Simulation summary

formula, system, theory, remark, initial-state O 1s binding-energy shift (relative to its element's mean in the defect-free film) [eV], initial-state O 1s binding-energy shift (relative to the same atom without the defect) [eV]
am-InGaZnO₄, "O atom (bonded to 1 In, 1 Ga and 1 Zn; 2.71 Å from the defect) at an O vacancy holding one H (charge -1; as H on metal; the missing O was bonded to 2 Ga and 1 Zn; nearest metals Ga at 1.6 Å, Zn at 1.6 Å, Ga at 1.9 Å, Zn at 3.6 Å and Ga at 3.8 Å)", r²SCAN, "not checked against measurements; a learned potential made the glass; metals trap two of the electrons, and in HSE06 such forms are almost never as stable as charge +1; includes a lasting rearrangement of the glass; without the cell's charged background, about 0.2 eV higher per unit of positive charge; with the core hole its sign may differ", -0.32, -0.14